DFT results

Crystal	Symmetry	Case	Functional	Result
Ti2W2AlC3	P-6m2	N_C (next to 6 Ti), 16.7% N substitution	PBEsol	density of states within about 0.4 eV of the Fermi level 0.522 states/eV per atom
YMnCo4	F-43m	Cd substituting for Mn, 1 in 4	MS0	density of states within about 0.4 eV of the Fermi level 0.659 states/eV per atom; spin polarisation near the Fermi level -46.45 %; net spin moment of the cell 35.17 μB; largest spin moment on one atom 3.957 μB
Ru3Co2Al5	P2/m	-	optB88-vdW	density of states within about 0.4 eV of the Fermi level 0.696 states/eV per atom
TiIr2In	I4/mmm	neutral N_i, 32 atoms per supercell	BEEF-vdW	density of states within about 0.4 eV of the Fermi level 0.365 states/eV per atom